DFT results

Formula & System & Method & Remark & Arrhenius activation energy at 250 °C, relative to the adsorbed state [eV] & log k (base 10, k in s⁻¹) for the surface reaction from the adsorbed state at 250 °C & Base-10 logarithm of the reverse rate coefficient in s⁻¹ at 250 °C & lg(rf / s⁻¹) per site, reverse reaction excluded, T = 250 °C \\
\hline
methylated amorphous SiO₂ with 2.8 Si-CH₃/nm² and 1.4 OH/nm² (model of SiOCH) & reaction O-H* + Ru(tmm)(CO)3 → O-Ru(CO)3(tmm·H)* (Ru(tmm)(CO)3 = tricarbonyl(trimethylenemethane)ruthenium) at a full inhibitor layer of 1,3-dimethylimidazol-2-ylidene (bound by IMe + H* → C5H9N2*; 0.7 per nm²), A = 1.45 nm², P = 10 Pa & transition-state theory on rev-vdW-DF2//r²SCAN+rVV10 & not checked against measurements; from a constrained structure, not a true saddle; one patch of a glass that a learned potential made; the slab may have a lower form; the true top may be higher; with estimated vibrations & 0.97 & 3.7 & 5.7 & -6.2 \\